DFT results

Task: estimate the harmonic transition-state theory on rev-vdW-DF2 result for CH2CH* → CH2* + CH* on the Ni/Si-terminated NiSi(010) surface (b < a < c) (remark: this method missed its lab check on barriers; the surface itself rearranges; the barrier may be too low, as DFT didn't follow the whole path).
Answer: lg(k_fwd/s⁻¹) at 200 °C -1.8, lg(k_fwd/s⁻¹) at 300 °C 0.8, lg(k_fwd/s⁻¹) at 400 °C 2.6 and lg(k_rev/s⁻¹) at 300 °C, site-normalised, unit coverages -1.9

Task: estimate the DFT-r2SCAN result for B on Si's site next to S on O's site in α-quartz SiO2 [P3221] (charge -1, C1 symmetry, atom: the defect's B, with 3 O and 1 S as neighbours).
Answer: highest local vibrational mode (LVM) frequency with only this atom allowed to move 895 cm⁻¹, ν̃_E (intermediate-stiffness axis, all other atoms fixed) 878 cm⁻¹ and Einstein wavenumber along the softest principal axis (all other atoms fixed) 630 cm⁻¹

Task: estimate the harmonic transition-state theory on RPBE//rev-vdW-DF2 result for the reaction of the adsorbed tetramethylethylenediamine complex Co(tmeda)Cl2 with adsorbed Al(CH3)2Cl to yield the adsorbates Co(tmeda)Cl and Al(CH3)2Cl2 on CoAl(110) terminated by aluminum and cobalt (tmeda: tetramethylethylenediamine) (remark: a bond is so stretched that an adsorbate may be little more than its pieces; a pose with a barely broken bond is lower; may include the slab's own magnetism; close to its periodic image, so may depend on the cell's size; only an estimate, as no saddle converged; further bonds break past the saddle).
Answer: lg(k_rev/s⁻¹) at 300 °C, site-normalised, unit coverages -6.0

Q: What does PBEsol on rescaled r2SCAN geometries give for H(i) in cubic Nb [Im-3m, #229] (p(H2) = 1 bar, compound formation neglected) (remark: beyond the dilute limit, so only a formal value)?
A: The common logarithm of the equilibrium H-to-host atom ratio in solid solution at 100 °C is 3.8, the common logarithm of the equilibrium H-to-host atom ratio in solid solution at 400 °C is 0.8 and the common logarithm of the equilibrium H-to-host atom ratio in solid solution at 800 °C is -0.5.

Q: What does LAK on r2SCAN geometries give for an O atom (bonded to 1 In, 1 Ga and 2 Zn at 1.89 to 2.23 Å) in amorphous InGaZnO4 (cooled at 3 K/ps) (defect-free, quenched sample 1) (remark: such values missed their lab check; a learned potential made the glass)?
A: The C_Q(¹⁷O) is -1.90 MHz.

Q: What does r2SCAN+rVV10 give for the reaction Si-C + HF → Si-F + H-C of one molecule with one Si-C bond in a-SiCN:H with 21 at.% H (modeled as Si46N32C26H28) (at one 2.03 Å Si–C bond selected for a low transition-state energy, attacked Si coordinated by 2 N and 2 C, leaving C by 4 Si at 112°, 121° and 131° to that bond) (remark: the glass is a bond-switching model; this glass's gap and easiest reactions may be those of defects)?
A: The zero-point vibrational energy correction for the pre-reactive complex with respect to the separated molecule and glass is 0.05 eV, the ZPE correction to the TS energy (relative to the gas-phase molecule and the empty glass) is -0.06 eV and the reaction-energy zero-point correction ΔZPE (free gas and pristine glass as reference) is 0.14 eV.

Task: estimate the ωB97M-V//ωB97X-D3(BJ) result for dissociative ionization of gas-phase MoOCl4 by electron impact to give MoCl4⁺ + O + 2e⁻ (remark: not checked against measurements).
Answer: thermochemical threshold at 0 K 13.31 eV

Q: What does rev-vdW-DF2 give for the reaction Zn(C2H5)* + MoO2F2* → Zn(C2H5)F* + MoO2F* on Mo(110) (remark: this method puts whole depositions too far uphill)?
A: The surface reaction energy ΔE, each adsorbate in its own cell is 0.16 eV.

Task: estimate the r2SCAN+rVV10//rev-vdW-DF2 result for HI on the (111) surface of rhodium (remark: the same calculation in rev-vdW-DF2 missed its lab check; some starts fell apart, so it may be short-lived; the slab's lower magnetic state isn't used).
Answer: surface binding energy of the adsorbate, Eb (negative if bound) -0.90 eV

Q: What does r2SCAN+rVV10 give for tetragonal (P42/nmc) Hf0.5Zr0.5O2 with Al on 3.12% of the cation sites and Ta on 3.12% of the cation sites (stress-free, one quasi-random Hf15Zr15AlTaO64 cell)?
A: The crystal density is 8.245 g cm⁻³.

Q: What does r2SCAN+rVV10 give for a single adatom of Co on a one-layer-thick MoTe2 sheet (remark: this method missed its lab check on barriers; the adatom is metastable, as it's lower once it enters or rearranges the surface; assumes that the spin changes freely along the path)?
A: The activation energy for adatom hopping along the easiest direction is 0.667 eV.

Task: estimate the HSE06 on r2SCAN geometries result for an In atom (bonded to 4 O and 1 H; to 4 O without the defect; 1.96 Å from the defect) at interstitial H (charge -1; as H on metal; nearest metals In at 1.9 Å, In at 2.0 Å, In at 3.2 Å, In at 3.4 Å and In at 3.5 Å) in amorphous In-Ga-O with In:Ga = 3:1 (remark: such values missed their lab check, which had only other elements; a learned potential made the glass; usually not the lowest form at this charge; the sign means little, as η is near 1).
Answer: ¹¹⁵In quadrupole coupling C_Q (eQV_zz/h) -252 MHz

Q: What does DFT-r2SCAN give for interstitial O in amorphous In-Ga-Zn oxide (In:Ga:Zn = 5:1:6) (at a site where it rests at charge 0 as a peroxide ion, with O bonded to In at 2.20 Å, In at 2.28 Å, In at 2.55 Å, and O bonded to In at 2.23 Å, In at 2.28 Å, Zn at 2.40 Å) (remark: a learned potential made the glass; not checked against measurements, and a related check on crystals missed; a single hole may be bound too weakly; one site in one model; includes a lasting rearrangement of the glass)?
A: The effective electron–electron correlation energy U is -0.94 eV.

Task: estimate the DFT-PBEsol result for zirconium-on-aluminum-site plus aluminum monovacancy pair in tetragonal Al3Zr [I4/mmm, #139] (D0_23 structure) (remark: the same calculation in r2SCAN missed its lab check on diffusion in compounds; may not be converged with the cell's size).
Answer: activation energy for migration along [001] 2.23 eV and activation energy for diffusion along c (formation + migration), stoichiometric crystal at 300 °C 5.33 eV

Task: estimate the optB88-vdW//rev-vdW-DF2 result for RuO3 on Si-precovered Ru(0001) (15.7 Si/nm²) (surface cell area 1.02 nm²) (remark: the same calculation in rev-vdW-DF2 missed its lab check on clean surfaces; the surface itself rearranges; an adsorbed state may be short-lived; the layer is metastable).
Answer: surface binding energy of the adsorbate, Eb (negative if bound) -6.22 eV and change in adsorbate binding energy from the clean surface (positive = weakened, negative = strengthened) -1.34 eV

Task: estimate the ωB97M-V//ωB97X-D3(BJ) result for I atom loss from gas-phase RuI2(CO)2⁻ to give RuI(CO)2⁻ (remark: not checked against measurements).
Answer: E_diss at 0 K 2.54 eV

Task: estimate the DD-r2SCAN result for the V(Si)-B(Si) complex in diamond cubic Si [Fd-3m, #227] (total magnetic moment 0 μB for q = +1 and 1 μB for q = 0) (remark: the carrier changes its orbital on the way; from an extrapolated curve; such barriers missed their lab check, and real ones can be far lower).
Answer: classical electron-capture energy barrier from the crossing of the configuration-coordinate curves, initial charge +1 1.40 eV

Q: What does rev-vdW-DF2 give for an adlayer of atomic Cl on Ni-terminated δ-Ni2Si(100) (axes b < a < c) (1.05 nm² cell) (remark: not checked against measurements; the surface itself rearranges; a forced packing, past saturation)?
A: The average formation energy per adsorbate at a coverage of 13.4 nm⁻², relative to gas-phase Cl2 is -0.96 eV.

Q: What does CCSD(T)//ωB97X-D3(BJ) give for cleavage of the SiCl3–F bond in gas-phase SiFCl3 (remark: not checked against measurements)?
A: The 0 K bond dissociation energy is 6.67 eV.

Task: estimate the transition-state theory with Eckart tunneling on ωB97M-V//ωB97X-D3(BJ) result for the gas-phase reaction Si(CH3)2(N(CH3)2)2 + cyclo[NHSiH2NHSiH2] → Si(CH3)2(N(CH3)2)(cyclo[NSiH2NHSiH2]) + HN(CH3)2 (second reactant: a molecular model of a silazane ring of two Si; surface modeled: silicon nitride) (remark: not checked against measurements; a structure keeps a stray imaginary mode).
Answer: log10 rate constant (cm3 molecule-1 s-1, 100 °C, high-P limit) -32.2, log10 rate constant (cm3 molecule-1 s-1, 200 °C, high-P limit) -28.8, log10 rate constant (cm3 molecule-1 s-1, 300 °C, high-P limit) -26.6 and log10 rate constant (cm3 molecule-1 s-1, 400 °C, high-P limit) -25.0

Q: What does optB88-vdW//r2SCAN+rVV10 give for the reaction Ru(CO)3(tmm·H)* + H2 → Ru(CO)2(tmm·H)(H2)* + CO on OH-terminated a-Ta2O5 (4.7 groups/nm²) following O–H* + Ru(tmm)(CO)3(g) → O–Ru(CO)3(tmm·H)* (1.27 nm² supercell) (remark: not checked against measurements; a lower path may exist; one patch of a glass that a learned potential made; the slab has a lower form)?
A: The reaction barrier from the adsorbed state is 1.26 eV and the energy of the transition state with respect to the separated reactants is 0.97 eV.

Q: What does LAK + Boltzmann transport give for Al-term. B32-LiAl(111), clean flat surface (slab cut with (Li) as the second layer, 0.92 Å beneath the top one, primitive surface mesh) (remark: the same calculation in r2SCAN missed its lab check on pure metals)?
A: The diffuse scattering fraction 1 - p (0 for specular scattering) is 0.734, the Δρ·d per surface, thick-film limit is 71.21 μΩ cm nm, the pre-relaxation diffuseness 1 - p of electron scattering (0 if perfectly specular) is 0.740 and the (ρ − ρ_bulk)·d per surface of a thick film in the fully diffuse limit is 97.07 μΩ cm nm.

Q: What does PBE0-D3(BJ)/SMD//B3LYP-D4 give for the aqueous reaction Si(OH)2NH(SiH2NH) (ring cluster model of silicon nitride) + HF2⁻ with Si–N cleavage at Si(OH)2-NH (explicit solvation by 3 further H2O, 1 mol dm⁻³ etchant, by an associative mechanism) (remark: this method missed its lab check; ωB97M-V's Si-N barriers are far below those from measured etch rates)?
A: The Δ‡G at 25 °C (greatest increase from the reactants or any preceding local minimum) is 43.9 kJ/mol and the log10 of the reaction rate per bond in 1/s from the Eyring equation at 25 °C with 1 M etchant is 5.1.

Q: What does r2SCAN-D4//ωB97X-D3(BJ) give for the gas-phase dissociative electron attachment e⁻ + CH2FBr → CHFBr + H⁻ (remark: not checked against measurements)?
A: The thermochemical threshold at 0 K is 3.30 eV.

Task: estimate the transition-state theory on r2SCAN+rVV10 result for the reaction [CH3O]* + Ru(PhEt)(Et-chd) → [CH3O]Ru(PhEt)* + Et-chd (Ru(PhEt)(Et-chd) = (1-ethyl-1,4-cyclohexadiene)(ethylbenzene)ruthenium) at a full inhibitor layer of trimethoxy(propyl)silane (bound by Si(nPr)(OMe)3 → SiC5H13O2* + CH3O*; 1.7 per nm²) on TiN (100), bare (A = 1.78 nm², P = 10 Pa) (remark: not checked against measurements; a spectator ligand has slipped on or left its metal; from a constrained structure, not a true saddle; with estimated vibrations).
Answer: log10 of the reverse rate constant in s⁻¹ at 250 °C -4.1 and log10 of the reaction probability at 250 °C -22.4

Q: What does HSE06 (partly with r2SCAN force constants) + T-matrix and Boltzmann transport give for interstitial P in zinc-blende GaAs [F-43m] (charge +1, no free-carrier scattering, 1e20 defects/cm³) (remark: the same calculation in r2SCAN missed its lab check on dopants that give free carriers; the defect's scattering is probably a little low; from a small supercell, whose images affect the defect strongly)?
A: The suppression of the phonon thermal conductivity at room temperature is 61 % and the additional thermal resistivity at room temperature is 34 m K/kW.

Q: What does DD-PBE0 give for N on O's site in amorphous In-Ga-Zn oxide (In:Ga:Zn = 1:2:1) (at an O site originally bonded to Ga at 1.88 Å, Zn at 2.03 Å, Zn at 2.12 Å, In at 2.32 Å) (remark: a learned potential made the glass; not checked against measurements, and a related check on crystals missed; one site in one model)?
A: The transition level ε(+/−) measured down from the CBM is 1.87 eV and the transition level ε(+/−) measured from the VBM is 1.93 eV.

Task: estimate the ωB97M(2)//PBE0-D3(BJ) result for the gas-phase reaction Hf(OH)(OMe)3 → Hf(OH)(OMe)2 + OMe (remark: not checked against measurements).
Answer: bond dissociation enthalpy at 298 K 485.2 kJ/mol

Task: estimate the DFT-r2SCAN result for hydrogen interstitial defect in amorphous In-Ga-Zn oxide of metal composition In:Ga:Zn = 4:2:3 (remark: a learned potential made the glass; not checked against measurements; the RPA puts such levels lower in energy; some of its traps are shallow in r2SCAN, and may ionise in a larger cell).
Answer: standard deviation across samples of the thermodynamic (+1/-1) transition level, each charge state at its most stable site 0.22 eV

Q: What does optB86b-vdW on r2SCAN geometries give for neutral V(Al) in cubic AlNi [Pm-3m, #221] (remark: not checked against measurements; the vacancy reconstructs)?
A: The formation energy referenced to bulk Al is 2.13 eV.

Q: What does DFT-r2SCAN give for an O atom (bonded to 1 Ga and 3 Zn; 2.74 Å from the defect) at an O vacancy (charge +2; the missing O was bonded to 2 Ga and 2 Zn; nearest metals Ga at 1.8 Å, Ga at 2.4 Å, Zn at 2.5 Å, Zn at 2.8 Å and Zn at 2.8 Å) in amorphous Ga-Zn-O with Ga:Zn = 1:1 (remark: not checked against measurements; a learned potential made the glass; includes a lasting rearrangement of the glass; without the cell's charged background, about 0.2 eV higher per unit of positive charge; with the core hole its sign may differ)?
A: The initial-state O 1s core-level binding energy shift relative to the O average in the defect-free film is 1.20 eV and the initial-state contribution to the O 1s binding energy shift, referenced to the same atom with no defect present is 0.40 eV.

Q: What does r2SCAN+rVV10 give for monoclinic (P21/c) ZrO2 with Ba on 3.12% of the cation sites and compensating vacancies on 1.56% of the O sites (clamped to the polar phase's (001) plane at +1% biaxial strain, in its own lowest orientation, one quasi-random Zr31BaO63 cell)?
A: The mean qB(Ba) is 1.54 e, the mean qB(Zr) is 2.68 e and the mean qB(O) is -1.34 e.